First-principles data

orthorhombic Zn2Cd2S3Se [Amm2], In substitutional on Zn (In_Zn), 1 in 8; PBEsol; substitution energy: 1.25 eV